First-principles data

Calculations on Zn$_6$Ge$_3$Se$_5$S$_7$ (Cm) (gap: HSE06, wavelength: 589, thickness: 500) with r2SCAN with spin-orbit coupling, by independent particles and with the shift to HSE06's gap, at 589 nm yield a refractive index at 589 nm, if that lies below the direct gap with spin-orbit coupling of 2.57 and a birefringence at 589 nm, if that lies below the direct gap with spin-orbit coupling of 0.049.